Cl₂ on Si(111) whose top Si atoms each carry one Cl, adsorbed as the whole molecule, 0.87 per square nanometre | ωB97M-V//r2SCAN+rVV10 (remark: not checked against measurements) | binding energy to the surface (negative if bound): -0.18 eV
amorphous In-Ga-Zn oxide (In:Ga:Zn = 3:2:1), Ga atom (bonded to 4 O at 1.82 to 1.89 Å), defect-free, quenched sample 6 | r2SCAN with semicore states (remark: such values missed their lab check; a learned potential made the glass) | quadrupole interaction constant C_Q of the ⁷¹Ga nucleus: 15.0 MHz
monoclinic ZrO2 (P21/c), Cl on O's site next to Y on Zr's site, charge -1, spin 1/2, on the O site with 3 Zr at a mean 2.09 Å, about C1 symmetry, nucleus: Zr with 7 O at 2.06 to 2.29 Å, 5.56 Å from the atom with the most spin | PBEsol on HSE06 geometries (remark: hardly checked against measurements for such a metal; much of the isotropic part may be the PAW potential's error; the isotropic part is numerically unsure by about 3 MHz; the orbital term is left out, and may be large; the isotropic part lacks core polarization) | isotropic component of the ⁹¹Zr hyperfine tensor: -6.24 MHz
decomposition of surface-bound CH₃OH to surface-bound CH₂OH and hydrogen adatom on Ir(100) | harmonic transition-state theory on RPBE//rev-vdW-DF2 | log10 of the forward rate constant in s⁻¹ at 200 °C: 5.6 | log10 of the forward rate constant in s⁻¹ at 300 °C: 6.7 | log10 of the forward rate constant in s⁻¹ at 400 °C: 7.5 | lg(k_rev/s⁻¹) at 300 °C, site-normalised, unit coverages: 4.3 | base-10 logarithm of the reactive sticking coefficient at 300 °C: -8.8
β-Ga2O3 (C2/m), N on O's site next to a vacancy of O, on the O site with 3 Ga neighbours at a mean 1.91 Å and the O site with 4 Ga neighbours at a mean 2.01 Å, net spin 0 μB at charge +1 and 1 μB at charge 0, in a metastable form at charge +1 | DFT-r2SCAN (remark: one charge is never the lowest (negative U); one vibration describes it poorly; from an extrapolated curve; such barriers missed their lab check, and real ones can be far lower) | classical electron-capture energy barrier from the crossing of the configuration-coordinate curves, initial charge +1: 0.44 eV | activation barrier for capture of an electron at charge +1, Marcus model: 0.30 eV
N vacancy with 2 H atoms added near the interface between Si₃N₄ and the polar faces of GaN, 6.0 Å deep in GaN, interface 2, N-face (000-1) GaN/Si₃N₄ | DFT-r2SCAN (remark: one site in one model; a metastable level in HSE06; its depth differs with its charge; the same calculation in HSE06 missed its lab check) | energy of the +3/+2 transition level relative to the valence-band edge of GaN: 1.68 eV | energy of the +2/+1 transition level relative to the valence-band edge of GaN: 0.69 eV
diamond-cubic Ge (Fd-3m), B on Ge's site next to interstitial Li, at the measured lattice, charge 0, C3v symmetry, atom: the defect's Li, with 1 B and 9 Ge as neighbours | DFT-r2SCAN (remark: may depend on the cell's size and k-points) | single-atom spring constant k_max along the stiffest direction with all other atoms clamped: 3.57 eV/Å² | on-site IFC (intermediate axis, other atoms fixed): 3.51 eV/Å² | smallest eigenvalue of the on-site force-constant matrix with all other atoms held fixed: 3.14 eV/Å²
H solute at the Al Σ5(210)[001] STGB (fcc), interstitial dopant, areal concentration 2.8×10¹⁸ m⁻² | DFT-r2SCAN | shortest H–Al interatomic distance: 1.79 Å | change in grain boundary normal expansion with respect to the clean boundary: 0.11 Å